Compound; Symmetry; Method; Formation energy [eV per atom]
ZnK6Se4; P63mc, hexagonal; PET-OMat-S (machine-learned potential); -1.09